Simulation summary

1. AlCsP2Se3S4 (C2): r2SCAN+rVV10 hole eff. mass (13° from c) 2.0 m_e, hole effective mass along b 2.2 m_e, mh* (13° from a*) 3.1 m_e
2. M-samarium orthotantalate: r²SCAN hole effective mass mh* at 5° from the (001) normal 1.1 m_e, hole eff. mass (5° from a) 3.0 m_e, hole effective mass along b 6.0 m_e
3. Sn2CdBaF8 (P2/m): r2SCAN+rVV10 hole effective mass along b 1.7 m_e, mh* (∥ c) 1.9 m_e
4. SnMn5Cl12 (C2/m): r2SCAN+U+rVV10 hole eff. mass (3° from a) 5.6 m_e, hole effective mass along b 5.7 m_e, hole effective mass mh* at 3° from the (001) normal 31 m_e
5. AlCuSeS (I212121): r²SCAN mh* (∥ c) 1.1 m_e, hole effective mass along b 1.6 m_e, m*h,a 1.6 m_e
6. Gd2PbBr2 (P-3m1): r2SCAN+rVV10 ab-plane hole mass 0.63 m_e, mh* (∥ c) 16 m_e
7. NaH4F5 (I41/a): r²SCAN ab-plane hole mass 40 m_e, mh* (∥ c) 4.4 m_e
8. AgGdPbS3 (C2/m): r²SCAN hole effective mass along b 0.39 m_e, mh* (∥ c) 0.80 m_e